Within LAK on r2SCAN geometries, an O atom (bonded to 4 In at 2.12 to 2.49 Å) in amorphous InGaZnO4 of low density (5.24 g/cm³) (defect-free, quenched sample 4) (remark: such values missed their lab check; a learned potential made the glass) is found to have an electric quadrupole coupling constant C_Q of the O-17 nucleus of 3.00 MHz.